TaNb2TiSi4 [Pmm2]
functional: SCAN
remark: doubtful: it includes the strain energy of another functional's geometry
formation enthalpy: -0.3 eV atom⁻¹